Calculated properties

[r2SCAN] Ga2Al4N3As3 (Cm, monoclinic), +0.8% uniaxial strain along [100]: electronic density of states near the Fermi level (within about 0.4 eV) = 0.052 states/eV per atom